Simulation summary

crystal & symmetry & functional & bulk elastic modulus [GPa] \\
\hline
MnGaGe & P4/nmm, tetragonal & PBEsol & 131 \\
SrPtIn & P213, cubic & PET-OMat-S (machine-learned potential) & 47 \\
Mn3CoFe6Ni6 & I4mm, tetragonal & MACE-MPA-0 (machine-learned potential) & 151 \\
In2AlGaP2As2 & P2, monoclinic & PBEsol & 69 \\
Nb5Te4 & I4/m, tetragonal & r2SCAN & 85 \\
Cd4ZnSe4S & P1, triclinic & Stillinger-Weber (force field) & 58 \\
InAl3As2P2 & Pmm2, orthorhombic & PET-OMat-S (machine-learned potential) & 69 \\
Zr5Pt & Cmmm, orthorhombic & PET-OMat-S (machine-learned potential) & 97 \\
Nb2IrPd & P4/mmm, tetragonal & PET-MAD-S 1.6 (machine-learned potential) & 210 \\
PtPdNi2 & R3m & SevenNet-0 (machine-learned potential) & 207 \\
Ba2Pt6AlP & R-3m, rhombohedral & MACE-MPA-0 (machine-learned potential) & 102 \\
Mg3HgTe2Se2 & Cmm2, orthorhombic & PBEsol & 41 \\
Y2Cu3Al2 & C2/m & PBEsol & 90 \\
Ba2SrIn2As4 & C2/m, monoclinic & PBEsol & 41 \\
LaCoIrGe2 & I-4m2, tetragonal & PET-OMat-S (machine-learned potential) & 114 \\
Zr2PtSi2Ge & Pmn21, orthorhombic & PBEsol & 161 \\
InSbO3 & R-3, rhombohedral & MACE-MPA-0+D3(BJ) (machine-learned potential) & 38 \\
RaCa2Sb2 & P-3m1 & PBEsol & 32 \\
CoCu6 & R-3m, rhombohedral & PET-OMat-S (machine-learned potential) & 150 \\
Na2Li3SbO5 & Cm, monoclinic & MACE-MPA-0 (machine-learned potential) & 66 \\
Y2Ag2Te3S & Cm, monoclinic & r2SCAN & 51 \\
V3Mo2 & R-3m & PET-MAD-S 1.6 (machine-learned potential) & 176 \\
WCo2Ni & I4/mmm, tetragonal & PBEsol & 296 \\
LaYSn2Sb2O12 & P31m, trigonal & SevenNet-0 (machine-learned potential) & 111 \\
Hf2ScPt2Ag3 & Amm2, orthorhombic & PBEsol & 132 \\
KCd2Zn2As3 & R-3m, rhombohedral & PBEsol & 42 \\
V5MoMn4 & P4/mmm & PBEsol & 258 \\
CuAsO4 & C2/c, monoclinic & MACE-MPA-0 (machine-learned potential) & 22 \\
CsTaSBr4 & C2, monoclinic & PET-MAD-S 1.6 (machine-learned potential) & 11 \\
InGa4P4As & Cm, monoclinic & PET-MAD-S 1.6 (machine-learned potential) & 72 \\
Pt2NiAl3 & P4/mmm, tetragonal & r2SCAN & 193 \\
Y2Co2Ga & Cmmm, orthorhombic & MACE-MPA-0 (machine-learned potential) & 83 \\